Calculated properties

At the HSE06 level, interstitial H in ordered TiRhSb$_{0.5}$As$_{0.5}$ [#6] shows a transition level above valence band (+1/-1) of 0.89 eV and a transition level below conduction band (+1/-1) of 0.60 eV.
At the r²SCAN with HSE06 band edges level, interstitial S in Dy2ZnS4 [Pnma] (remark: further charges may be stable; 4f levels left out) shows a transition level above valence band (+4/+2) of 0.20 eV, a transition level below conduction band (+4/+2) of 3.12 eV, a transition level above valence band (+2/0) of 0.43 eV, a transition level below conduction band (+2/0) of 2.89 eV, a transition level above valence band (0/-2) of 2.10 eV and a transition level below conduction band (0/-2) of 1.22 eV.
According to r²SCAN with HSE06 band edges, interstitial H in Ca$_4$LaO(BO$_3$)$_3$ [#8] has a transition level above valence band (+1/-1) of 3.46 eV and a transition level below conduction band (+1/-1) of 2.60 eV.
According to HSE06, a vacant Sr site in ordered Ba$_{0.25}$Sr$_{0.75}$O [#65] (4f site at (0.25, 0.25, 0.5)) (remark: further charges may be stable) has a transition level above valence band (0/-1) of 0.49 eV, a transition level below conduction band (0/-1) of 3.68 eV, a transition level above valence band (-1/-2) of 0.63 eV and a transition level below conduction band (-1/-2) of 3.54 eV.